{"formula": "SiO2(101) (α-cristobalite, 4.9 single silanols/nm²)", "case": "gain peak (mostly the O-H stretch of weakly hydrogen-bonded OH bonded to Hf) in the infrared difference spectrum (after less before, reacting groups only, field normal to the surface, 20 cm-1 line width) of the step O-Hf(C5H5)(NMe2)(OH)* + H2O → O-Hf(C5H5)(OH)2* + HNMe2 (earlier: HfCp(NMe2)3 binds at O-H and loses NMe2 as HNMe2, then H2O replaces the grafted group's NMe2 with OH, releasing HNMe2), 1.6 nm² cell", "xc": "r2SCAN+rVV10", "remark": "such values missed their lab check in r2SCAN+rVV10; the product may have lower forms", "vibrational frequency in the harmonic approximation [cm-1]": 3707}